## GaIn5Se6, nanosheet
rVV10 results
calculated bandgap energy: 1.3 eV

## CuIn3 (R-3m)
GGA-PBEsol results
formation energy per atom: 0.1 eV/atom

## Se3Y4 (R-3m)
GGA-PBEsol results
elastic constant C33: 112.5 GPa
elastic constant C44: 47.01 GPa
Poisson's ratio (Voigt–Reuss–Hill average): 0.285
vL (polycrystal): 4.633 km/s
shear sound speed (polycrystalline): 2.539 km/s
Debye temperature from elastic constants: 288.7 K

## tetragonal WO3 (P4/ncc), -1.5% biaxial strain in the (100) plane
GGA-PBE results
remark: doubtful
hole effective mass (harmonic mean over directions): 1.832 m0

## NbReSe2Te2 (P3m1)
vdW-DF-cx results
remark: doubtful
highest spin magnetic moment among all atomic sites: 0.000 Bohr magnetons

## CGe3Si6Sn2 (P1), +3% biaxial strain in the (010) plane
GGA-PBEsol results
longest C–X distance (X = first-shell neighbor): 2.099 Å
strain perpendicular to the (010) plane: -2.079 %

## Cd2O6SiTi (Fm-3m)
HSE results
calculated direct band gap: 2.202 eV

## C2Co3Fe3Pb2 (Pmmm), +1.5% biaxial strain in the (100) plane
optB86b-vdW results
calculated bandgap energy: 0.0 eV